Computed values

With r2SCAN, we obtain for Cu4TiGeSe3S3 in Cm (1:1 superlattice) a volume of 20 Å³ per atom.

With TASK, we obtain for LiHg2InSe2S2 in C2 (1 + 1 superlattice) a mean electron effective mass of 0.21 electron masses.